Computed values

When the reaction O-H* + HfCp2Me2 → O-Hf(C5H5)2Me* + CH4 (HfCp2Me2 = bis(cyclopentadienyl)dimethylhafnium) on methyl-functionalized amorphous SiO₂ (model of SiOCH) with 2.8 Si-CH₃/nm² and 1.4 OH/nm² (1.45 nm² supercell, gas pressure 10 Pa) is calculated with transition-state theory on optB88-vdW//r2SCAN+rVV10 (remark: not checked against measurements; one patch of a glass that a learned potential made; the slab may have a lower form), the activation energy from the local Arrhenius slope for gaseous product desorption at 250 °C is 0.11 eV and the log10(k_des/s⁻¹) of the gaseous product at 250 °C is 11.4.